Simulation summary

the reaction chd* → cyclo[CH2CHCHCHCHCH]* + H* on Rh(111) precovered with 1.9 (MeCp) per nm² (1.57 nm² cell, chd: 1,3-cyclohexadiene) was studied in r2SCAN+rVV10//rev-vdW-DF2 (remark: the same calculation in rev-vdW-DF2 missed its lab check on clean surfaces' barriers; any barrier to entering the layer is left out; the saddle is mainly another motion than the bond's breaking; the slab's lower magnetic state isn't used), where its saddle-point energy with respect to the gaseous reactant equals -2.15 eV.
Within rev-vdW-DF2, the splitting of adsorbed O₂ into 2 adsorbed oxygen atoms on the ruthenium (0001) surface carrying 5.9 CH₃ species per square nanometer (1.02 nm² cell) (remark: this method missed its lab check on clean surfaces' barriers; any barrier to entering the layer is left out) is found to have a saddle-point energy with respect to the gaseous reactant of -2.28 eV.
the dissociation of adsorbed BH₃ into adsorbed BH₂ and H on O-precovered Mo(110) (10.7 O atoms per nm²) (1.12 nm² cell) was studied in rev-vdW-DF2 (remark: this method missed its lab check on clean surfaces' barriers; the layer has a lower arrangement that the search missed; the layer rearranges into a higher form than its reference, and a lower one may exist; any barrier to entering the layer is left out), where its saddle-point energy with respect to the gaseous reactant equals -2.07 eV.